Calculated properties

Compound; System; Method; Remark; Binding energy (positive if bound) relative to interstitial H 6.8 Å into the Si (Fermi level at the VBM of Si0.75Ge0.25) [eV]; Binding energy (positive if bound) relative to interstitial H 6.8 Å into the Si (Fermi level at mid-gap of Si0.75Ge0.25) [eV]; Binding energy (positive if bound) relative to interstitial H 6.8 Å into the Si (Fermi level at the CBM of Si0.75Ge0.25) [eV]
C on Si's site with added H near the interface of pseudomorphic Si0.75Ge0.25 on Si(001); at a depth of 3.4 Å in the Si from interface 1; DFT (r2SCAN); "one site in one model; not checked against measurements"; 0.75; 1.04; 0.82